the reaction Al(C2H5)2(acac)* → Al(C2H5)2* + acac* on Al-terminated RuAl(100), acac: acetylacetonate | RPBE//rev-vdW-DF2 (remark: this method puts whole depositions too far uphill) | energy change of the surface reaction, each species adsorbed on its own 1.24 eV